Calculated properties

At the DFT-r2SCAN level, a Si dangling bond (backed by two Si and one Ge, a model of the Pb1 centre) near the interface of Si0.5Ge0.5(001)/SiO2 interface with Si0.5Ge0.5 pseudomorphically strained to Si (1.0 Å into the Si0.5Ge0.5 from interface 1, total charge +1, reaction: Si-H → bare Si + H in a nearby bond) (remark: one path at one site in one model; the same calculation in HSE06 missed its lab check) shows an energy of the transition state relative to the neutral passivated site alone and a hole at the valence edge of Si0.5Ge0.5 of 2.81 eV and an energy of the final state relative to the neutral passivated site alone and a hole at the valence edge of Si0.5Ge0.5 of 2.22 eV.